First-principles data

| Crystal | Space group | Case | Theory | Result |
|---|---|---|---|---|
| LiScPdGe | P-43m | - | r2SCAN meta-GGA | lattice constant a 6.393 Å; density 5.870 g/cm³; mean distance to the nearest neighbour 2.649 Å; shortest distance from Ge to its first shell of neighbours 2.478 Å; longest distance from Ge to its first shell of neighbours 2.804 Å |
| orthorhombic Mg2Hf2SbAs | Cmcm | -1% equibiaxial strain in (001) | r2SCAN meta-GGA | longest distance from Mg to its first shell of neighbours 3.238 Å; strain normal to the (001) plane 0.424 % |